DFT results

DFT (LDA) run on ZrGeO4 [I-4m2], +3% biaxial strain in the (110) plane finished: ε⊥ (normal to the (110) plane) = -3.507 %
DFT (r2SCAN) run on SnSiNSb [P3m1], at 6 GPa finished: DOS within ~0.2 eV of EF = 0.171 states/eV per atom, avg. Fermi velocity vF = 6.042 10⁵ m/s